Computed values

[PBEsol] trigonal cesium rubidium potassium antimonide Cs3RbK2Sb2 in P3m1, #156, (11-20)-oriented surface, 12.3 Å slab: electron affinity = 2.15 eV